The (100) surface of HfTa4C5 (space group C2/m) (4.6 Å film) was studied in r²SCAN (remark: doubtful: it includes the strain energy of another functional's geometry), where its E_surf equals 3.95 J/m^2.
Within DFT-LDA, a (10-10)-oriented anti-NiAs-type NbN surface (12.8 Å thin film) (remark: doubtful: it includes the strain energy of another functional's geometry) is found to have an E_surf of 2.79 J/m^2.
The (100) surface of Pb3STe2 (space group I4/mmm) (4.5 Å film) was studied in DFT-LDA (remark: doubtful: it includes the strain energy of another functional's geometry), where its E_surf equals 0.34 J/m^2.
a (11-20)-oriented Sc2CSe surface (space group R3m) (9.5 Å thin film) was studied in r²SCAN, where its E_surf equals 0.72 J/m^2.
Within GGA-PBE, a (110)-oriented InSn surface (space group P4/mmm) (11.7 Å thin film) is found to have an E_surf of 0.41 J/m^2.
Within GGA-PBEsol, a (0001)-oriented ordered W0.25Mo0.75 surface (space group R-3m) (4.5 Å thin film) is found to have an E_surf of 3.45 J/m^2.
Within GGA-PBE, a (10-10)-oriented Fe2P-type Pt2Ge surface (5.9 Å thin film) (remark: doubtful: it includes the strain energy of another functional's geometry) is found to have an E_surf of 1.34 J/m^2.
a (11-20)-oriented ordered CdS0.5Se0.5 surface (space group R3m) (4.3 Å thin film) was studied in GGA-PBE, where its E_surf equals 0.23 J/m^2.
The (10-10) surface of Al6As5P (space group P31m) (12.1 Å film) was studied in GGA-PBE, where its E_surf equals 0.65 J/m^2.
Within GGA-PBE, a (100)-oriented B3N2P surface (space group Imm2) (8.3 Å thin film) (remark: doubtful: it includes the strain energy of another functional's geometry) is found to have an E_surf of 0.85 J/m^2.
Within PET-MAD-S 1.6 (machine-learned potential), a (11-20)-oriented ordered Cd0.5Hg0.5S0.5Se0.5 surface (space group P3m1) (6.3 Å thin film) is found to have an E_surf of 0.30 J/m^2.
Within DFT-LDA, a (110)-oriented B19 Mg0.5Cd0.5 surface (6.9 Å thin film) (remark: doubtful: it includes the strain energy of another functional's geometry) is found to have an E_surf of 0.88 J/m^2.
a (100)-oriented beta-Ga2O3 surface (space group C2/m) (18.2 Å thin film) was studied in RPBE (remark: doubtful: it includes the strain energy of another functional's geometry), where its E_surf equals 0.39 J/m^2.
Within PW91, a (010)-oriented Ti2N2O surface (space group Cmc21) (12.1 Å thin film) (remark: doubtful: it includes the strain energy of another functional's geometry) is found to have an E_surf of 1.41 J/m^2.
Within MACE-MPA-0 (machine-learned potential), a (10-10)-oriented MnNbC2 surface (space group P63/mmc) (9.8 Å thin film) is found to have an E_surf of 1.07 J/m^2.
Within PW91, a (110)-oriented ordered Si1.5Ge0.5C surface (space group C2221) (4.5 Å thin film) (remark: doubtful: it includes the strain energy of another functional's geometry) is found to have an E_surf of 1.13 J/m^2.